| compound | symmetry | method | result |
|---|---|---|---|
| Mo2PuAgO8 | I-4 | r2SCAN | net magnetic moment 0.42 μB per atom |
| BaN4 | P-1 | r2SCAN | volume 16.5 Å³ per atom |
| Hg4TeSe2S | I-42m | r2SCAN+rVV10 | nearest neighbours (Hg–S) 2.56 Å; nearest neighbours (Hg–Se) 2.67 Å; nearest neighbours (Hg–Te) 2.80 Å |
| Pb3Ba5 | I4/mcm | r2SCAN | permittivity at 633 nm (ε1) 4.3; permittivity at 633 nm (ε2) 18 |
| MnFe2 | I4/mmm | r2SCAN | states at the Fermi level 0.58 per eV per atom |
| Zn2Au4Pu3 | C2/m | r2SCAN | resistivity times mean free path along worst axis 38.7 ×10⁻¹⁶ Ω m² |
| Hf4Rh3Zn | I4/mmm | r2SCAN | elastic constant (C11) 234 GPa; elastic constant (C12) 115 GPa; elastic constant (C13) 118 GPa; elastic constant (C33) 181 GPa; elastic constant (C44) 40.2 GPa; elastic constant (C66) 45.9 GPa |
| Ba2YMnO6 | Fm-3m | r2SCAN+U | formation energy -2.84 eV per atom |
| Zr3K2Cl9 | C2/m | r2SCAN+rVV10 | formation energy -2.12 eV per atom |
| NbVCAs | P63mc | r2SCAN | unscreened plasma energy of free electrons 4.40 eV; least unscreened plasma energy over polarisations 4.07 eV; lowest plasmon 21.14 eV; plasmonic quality −ε1/ε2 at 633 nm 0.02; sunlight absorbed by an opaque piece 43 %; daylight through a 10 nm film 24 % |
| CuC10N2H6I4Cl2 | P-1 | r2SCAN+rVV10 | energy above hull 318 meV/atom; cohesive energy 4.51 eV/atom; density 3.04 g/cm³; formation energy with spin-orbit coupling 0.026 eV/atom |
| Y2Ir3ZnSi4 | P-4m2 | r2SCAN | states at the Fermi level 0.45 per eV per atom |
| C17H17N3Zn | C2/c | r2SCAN+rVV10 shifted to the HSE06 gap | refractive index at 589 nm (at 56° from c) 1.62; refractive index at 589 nm (along b) 2.15; refractive index at 589 nm (at 18° from a) 2.17 |
| CuPt7Pd4 | P-3m1 | r2SCAN | sizes of spin moments (with spin-orbit coupling, Pd) 0.00 μB; sizes of spin moments (with spin-orbit coupling, Pt) 0.00 μB; net spin moment (with spin-orbit coupling) 0.00 μB per formula unit |
| lead bromide iodide | Pnma | r2SCAN+rVV10 | field gradient Vzz (Br) 7.48 ×10²¹ V/m²; field gradient's asymmetry (Br) 0.02; quadrupole coupling size (Br) 55.8 MHz; highest NQR line (Br) 27.9 MHz |
| CaHfP2O8 | Pnma | HSE06 | calculated band gap 7.10 eV |